First-principles data

formula; symmetry; theory; result
Ca2Pt2Si3; Cmcm; DFT (r2SCAN); "ε2^inter(3 eV) 13; ε2^inter(5 eV) 7.5"
Ca3CuGe3; C2/m; DFT (r2SCAN); "ε2^inter(0.5 eV) 13; ε2^inter(0.75 eV) 8.2; ε2^inter(1 eV) 11; ε2^inter(1.25 eV) 10; ε2^inter(1.5 eV) 9.0; ε2^inter(2 eV) 14"
Ti3Si4; Cmcm; DFT (r2SCAN); "ε2^inter(3 eV) 17; ε2^inter(5 eV) 14"
SrPt2Si; P6222; DFT (r2SCAN); "ε2^inter(0.5 eV) 34; ε2^inter(0.75 eV) 28; ε2^inter(1 eV) 25; ε2^inter(1.25 eV) 23; ε2^inter(1.5 eV) 19; ε2^inter(2 eV) 10"
TiCoNiGe; F-43m; DFT (r2SCAN); "ε2^inter(0.5 eV) 38; ε2^inter(0.75 eV) 61; ε2^inter(1 eV) 43; ε2^inter(1.25 eV) 23; ε2^inter(1.5 eV) 19; ε2^inter(2 eV) 12"
Nb2Al3; Fdd2; DFT (r2SCAN); "ε2^inter(0.5 eV) 58; ε2^inter(0.75 eV) 39; ε2^inter(1 eV) 27; ε2^inter(1.25 eV) 22; ε2^inter(1.5 eV) 20; ε2^inter(2 eV) 18"
GdMgAg2; Fm-3m; DFT (r2SCAN); "ε2^inter(3 eV) 6.2; ε2^inter(5 eV) 7.1"
Ba2RhZnN; P4/mmm; r2SCAN+rVV10; "ε2^inter(3 eV) 5.5; ε2^inter(5 eV) 4.7"
Ca2Sc2Bi2S; I4/mmm; r2SCAN+rVV10; "ε2^inter(0.5 eV) 24; ε2^inter(0.75 eV) 11; ε2^inter(1 eV) 6.1; ε2^inter(1.25 eV) 4.7; ε2^inter(1.5 eV) 4.7; ε2^inter(2 eV) 8.8"
La3Cu4Sn4; Immm; DFT (r2SCAN); "ε2^inter(0.5 eV) 26; ε2^inter(0.75 eV) 14; ε2^inter(1 eV) 16; ε2^inter(1.25 eV) 27; ε2^inter(1.5 eV) 21; ε2^inter(2 eV) 20"
RhAs4; P21/c; DFT (r2SCAN); "ε2^inter(0.5 eV) 24; ε2^inter(0.75 eV) 15; ε2^inter(1 eV) 17; ε2^inter(1.25 eV) 14; ε2^inter(1.5 eV) 14; ε2^inter(2 eV) 14"
CaAg5Ga7; Imm2; DFT (r2SCAN); "ε2^inter(3 eV) 13; ε2^inter(5 eV) 3.8"
Ba2Zn4GaSn3; P-4m2; DFT (r2SCAN); "ε2^inter(0.5 eV) 52; ε2^inter(0.75 eV) 30; ε2^inter(1 eV) 16; ε2^inter(1.25 eV) 13; ε2^inter(1.5 eV) 16; ε2^inter(2 eV) 21"
Ba2Zn4InSn3; P-4m2; DFT (r2SCAN); "ε2^inter(3 eV) 18; ε2^inter(5 eV) 5.1"
Nb3Mo2Rh; P4/mmm; DFT (r2SCAN); "ε2^inter(0.5 eV) 78; ε2^inter(0.75 eV) 70; ε2^inter(1 eV) 60; ε2^inter(1.25 eV) 53; ε2^inter(1.5 eV) 61; ε2^inter(2 eV) 40"
Ca6RhPt; Amm2; r2SCAN+rVV10; "ε2^inter(0.5 eV) 57; ε2^inter(0.75 eV) 39; ε2^inter(1 eV) 29; ε2^inter(1.25 eV) 25; ε2^inter(1.5 eV) 15; ε2^inter(2 eV) 9.3"